Computed values

Q: What does r²SCAN give for Al on Ga's site next to Si on Ga's site in β-Ga2O3 (space group C2/m) (charge +1, on the Ga site with 6 O at 1.94 to 2.07 Å and the Ga site with 4 O at 1.84 to 1.87 Å) (remark: such values missed their lab check, which had only other elements)?
A: The Ga 2p binding energy shift relative to defect-free bulk in the initial-state approximation (single atom 2.9 Å from the defect centre) is 0.43 eV, the initial-state ΔE$_B$(Ga 2p) w.r.t. perfect crystal (avg. of 2 atoms at r = 3.4 Å from defect center, lower-valued of 2 site types at this r) is 0.29 eV, the initial-state Ga 2p core-level binding energy shift relative to the pristine crystal, averaged over 2 atoms at 3.4 Å from the defect center (higher value of 2 inequivalent site types at that distance) is 0.54 eV and the Ga 2p core-electron binding energy shift ΔCEBE referenced to defect-free bulk (initial-state model, mean of 2 atoms at a distance of 4.8 Å from the defect centre) is 0.47 eV.

Task: estimate the scalar-relativistic r2SCAN result for an isolated Ar⁰–La⁰ atom pair (energetically lowest electronic state obtained).
Answer: energy of the HOMO with the atoms 3.25 Å apart -2.77 eV and energy of the HOMO with the atoms 3.5 Å apart -2.84 eV

Q: What does transition-state theory on rev-vdW-DF2//r2SCAN+rVV10 give for the reaction Et2S2 → C2H5S* + C2H5S* (Et2S2 = diethyl disulfide) on clean W(110) (1.13 nm² periodic slab, gas held at 10 Pa) (remark: this method missed its lab check on sticking probabilities; a lower, reacted state exists; an upper limit; no saddle was found)?
A: The log10 of the net rate per site in s⁻¹ at 150 °C, ignoring competing reactions is 4.4, the log10 of the net rate per site in s⁻¹ at 250 °C, ignoring competing reactions is 4.3, the log10 of the net rate per site in s⁻¹ at 350 °C, ignoring competing reactions is 4.3 and the log10 of the net rate per site in s⁻¹ at 450 °C, ignoring competing reactions is 4.2.

Task: estimate the r²SCAN result for an O atom (bonded to 4 In; 2.96 Å from the defect) at interstitial H (charge +1; as a hydroxyl; nearest metals In at 2.7 Å, In at 2.7 Å, In at 2.9 Å, Ga at 2.9 Å and In at 3.0 Å) in a-InGaO (In:Ga = 1:1) (remark: not checked against measurements; a learned potential made the glass; without the cell's charged background, about 0.2 eV higher per unit of positive charge; with the core hole its sign may differ).
Answer: O 1s binding energy shift in the initial-state approximation, relative to the O mean in the pristine film 0.76 eV and ΔE$_B$(O 1s, initial state) with respect to the same site in the defect-free cell 0.02 eV